DFT results

RPBE//rev-vdW-DF2 predicts that the Ru(CH2CHCH2)(CH2CCH2)* fragmentation step giving Ru(CH2CHCH2)* + CH2CCH2* on an Ru(0001) slab (remark: the top lies below the separated reactants or products) has an activation barrier from the adsorbed reactant of -0.04 eV.